First-principles data

Calculations on tetragonal SrCaPBr in P4/mmm with r²SCAN (remark: doubtful: the gap is so narrow that the bands may be crossed or inverted) yield a theoretical smallest valence-to-conduction band gap at the same k-point of 0.108 eV.
With GGA-PBE, we obtain for a (001) slab of monoclinic GeSiO4 in P2_1/c (4.7 Å slab) (remark: doubtful) a surface energy per unit area of 0.65 J m-2.
With HSE06@PBE, we obtain for a (100) slab of orthorhombic perovskite MgGeO3 (5.1 Å slab) an EA of 3.71 eV.
Calculations on tetragonal PtCuAl4 in P4/mmm with GGA-PBEsol yield a theoretical VBM–CBM gap of 0.00 eV.
Calculations on orthorhombic Zr2SiGe in Pmn2_1 with PET-MAD-S 1.6 (machine-learned potential) yield a Hill shear modulus of 76.98 GPa and a Young's modulus (Voigt–Reuss–Hill average) of 190.8 GPa.
Calculations on a (010) slab of orthorhombic In3P2Sb in Imm2 (13.1 Å slab) with HSE yield a theoretical smallest valence-to-conduction band gap at the same k-point of 1.014 eV.
With PBE0, we obtain for monoclinic Al6Sb2PAs3 in Cm a theoretical VBM–CBM gap of 2.48 eV.
Calculations on SnMoS4 in Pmmn with r2SCAN+rVV10 yield an average DOS within approximately ±0.4 eV of the Fermi level of 0.332 states/eV per atom.
With PET-OMAD-S+D3(BJ) (machine-learned potential), we obtain for trigonal Mg4I7Br in P3m1 a volume of 30.3 Å^3/atom.
Calculations on Sc substituting for Ti in 1T-TiS2 in P-3m1 (under +3% of biaxial strain in the (0001) plane, 11.1% Sc) with LDA yield an average DOS within approximately ±0.4 eV of the Fermi level of 0.188 states/eV per atom.
Calculations on neutral Ir on the Mg site (Ir(Mg)) in cubic MgIr2Si in Fm-3m (32-site supercell, all Δμ = 0 relative to the elemental phases) with GGA-PBEsol yield an E_form of 3.03 eV.
Calculations on a (111) slab of cubic RhAl3 in Pm-3m (11.1 Å slab) with GGA-PBE yield a theoretical VBM–CBM gap of 0.00 eV.
Calculations on a (10-10) slab of NiAs-type CrTe in P6_3/mmc (10.7 Å slab) with GGA-PBE yield an average DOS within approximately ±0.2 eV of the Fermi level of 0.457 states/eV per atom, a spin polarisation in the vicinity of the Fermi level of 59.17 % and a largest local spin magnetic moment μ_spin of 3.468 μ_B.
With LAK, we obtain for triclinic Li4Sc2BiSbS8 in P-1 an orientationally averaged effective hole mass (harmonic average) of 0.509 mₑ.
Calculations on monoclinic Pd6Bi3SbSe4 in Cm with r²SCAN yield an average DOS within approximately ±0.4 eV of the Fermi level of 0.313 states/eV per atom.
With r²SCAN, we obtain for a (100) film of LaScTe (about 9 Å thick (on the ordered crystal's own axes)) an average DOS within approximately ±0.2 eV of the Fermi level of 0.915 states/eV per atom.
As measured, SnS2 (P-3m1) has an electron affinity of 4.24 eV. Calculations on a freestanding sheet of 4H-SnS2 in P6_3mc (number of layers: 4) with RPBE+D3 yield an EA of 5.19 eV.
Calculations on a freestanding sheet of orthorhombic GaTeCl in Pnnm (number of layers: 3) with r2SCAN+D3(BJ) yield an ionization potential (IP) of 6.81 eV.
With r²SCAN, we obtain for hexagonal Laves phase ScOs2 an average DOS within approximately ±0.4 eV of the Fermi level of 0.845 states/eV per atom.
With PBE+D3(BJ), we obtain for a (100) slab of tetragonal AgCuIn4 in I422 (10.2 Å slab) a theoretical VBM–CBM gap of 0.00 eV.
Calculations on hexagonal YCl3 in P6_3/m with PET-OMat-S+D3(BJ) (machine-learned potential) yield a maximum phonon frequency at Γ (simulation cell) of 271.0 cm^-1.
With LDA, we obtain for the (001) surface of MnGaGe in P4/nmm (17.6 Å film) a total magnetic moment per atom of 0.69 μB per atom.
With revPBE, we obtain for Ba2CaReS6 in I4/m (remark: doubtful: the average over energy may be far from the value at the Fermi level itself, and can even change the other way) an average DOS within approximately ±0.4 eV of the Fermi level of 0.473 states/eV per atom.
Calculations on a (11-20) slab of hexagonal LaCu2 in P6/mmm (4.3 Å slab) with GGA-PBE yield an average DOS within approximately ±0.2 eV of the Fermi level of 1.077 states/eV per atom.
Calculations on trigonal Ti2Sn2AsSe7 in P3m1 (distant pair) with PET-MAD-S 1.6 (machine-learned potential) (remark: doubtful: it includes the strain energy of another functional's geometry) yield a defect pairing energy (negative when pairing is favourable) of -0.044 eV.
Calculations on a (001) slab of orthorhombic MgZr2O5 in Cmcm (10.4 Å slab) with GGA-PBEsol yield an avg. NN distance rNN of 1.968 Å, a slab thickness between the outermost nuclei of 9.324 Å and a min. internuclear distance of 1.836 Å.
Calculations on the (110) surface of L10 PdAu in P4/mmm (10.0 Å film) with r²SCAN (remark: doubtful) yield an average DOS within approximately ±0.2 eV of the Fermi level of 0.747 states/eV per atom.
Calculations on tetragonal CoIr in P4/mmm with GGA-PBEsol yield a calculated density of 17.16 g cm⁻³, an avg. NN distance rNN of 2.563 Å, a mean separation ⟨d⟩ between iridium and its 12 closest neighbors of 2.582 Å and a mean separation ⟨d⟩ between cobalt and its 12 closest neighbors of 2.582 Å.
With AM05, we obtain for a (001) film of AuNiSn (about 12 Å thick, with Sb for the outermost Sn) a WF of 4.51 eV.
With GGA-PBE, we obtain for the (100) surface of Rh2Co4Ni in Imm2 (3.9 Å film) an average DOS within approximately ±0.2 eV of the Fermi level of 1.467 states/eV per atom, a spin polarisation in the vicinity of the Fermi level of -53.43 % and a largest local spin magnetic moment μ_spin of 1.986 μ_B.
Calculations on the (110) surface of potarite (PdHg) in P4/mmm (12.7 Å film) with LDA yield a theoretical VBM–CBM gap of 0.00 eV.
With GGA-PBEsol, we obtain for a B atom occupying a Si lattice site (B(Si)) in sinoite (Si2N2O) (site fraction 1/12) a total spin moment per cell of 0.990 μ_B and a largest local spin magnetic moment μ_spin of 0.174 μ_B.